First-principles data

Ta8VCrC8 in P4/m by GAM (remark: doubtful: it includes the strain energy of another functional's geometry) => ΔE_f -0.1 eV per atom
Fr5HF4 in I4/m by HSE => ΔE_f -2.1 eV per atom
Mo2Se3Te in C2/m by optB88-vdW => ΔE_f -0.5 eV per atom
RbAgI2 in I-4m2 by r²SCAN+SOC (remark: doubtful: it includes the strain energy of another functional's geometry) => ΔE_f -1.1 eV per atom
V2CuNi in C2/m by SevenNet-l3i5 (machine-learned potential) (remark: doubtful: it relaxed to a cell whose proportions differ from the given one's by over 8%) => ΔE_f 0.0 eV per atom
NbPt2 in Immm by MACE-MPA-0 (machine-learned potential) => ΔE_f -0.7 eV per atom
AgGa4Al3 in C2/m by r²SCAN => ΔE_f 0.1 eV per atom
hexagonal antiperovskite NaBa3N by GGA-PBEsol => ΔE_f -0.4 eV per atom
Sc4Hf4BiAs3 in I4mm by PET-OMAD-S (machine-learned potential) => ΔE_f -0.8 eV per atom
Y3Pd2Al in P4/mmm by MS-B86bl (remark: doubtful: it includes the strain energy of another functional's geometry) => ΔE_f -0.7 eV per atom
La2NiAgZn in P21/m by r²SCAN => ΔE_f -0.3 eV per atom
Mo2OsTe4 in P-1 by r²SCAN+rVV10 (remark: doubtful: it includes the strain energy of another functional's geometry) => ΔE_f -0.3 eV per atom
Ga5P2As3 in Imm2 by GGA-PBEsol => ΔE_f -0.3 eV per atom
Sr3Cu4Al2 in C2/m by HSE (remark: doubtful: it includes the strain energy of another functional's geometry) => ΔE_f -0.2 eV per atom
MgPdF6 in R-3 by LDA (remark: doubtful: it includes the strain energy of another functional's geometry) => ΔE_f -2.4 eV per atom
LiFeHfTiO6 in R3 by HSE => ΔE_f -2.8 eV per atom
Sr3In4Al2 in C2/m by vdW-DF (remark: doubtful: it includes the strain energy of another functional's geometry) => ΔE_f -0.4 eV per atom
Nb3Te in Pm-3n by GGA-PBEsol => ΔE_f -0.3 eV per atom
HfSe2 in R-3m, sheet, 1 layer by LDA => ΔE_f -1.3 eV per atom
BaNi3 in R-3m by GGA-PBEsol => ΔE_f 0.0 eV per atom
RaGaAs in P3m1 by r²SCAN => ΔE_f -0.8 eV per atom
CrIr2 in P-62m by GGA-PBEsol => ΔE_f -0.2 eV per atom
Ba2SrRuSb2O6 in P-3m1 by r²SCAN => ΔE_f -1.9 eV per atom
MgPb3S4 in R-3m by HSE => ΔE_f -0.8 eV per atom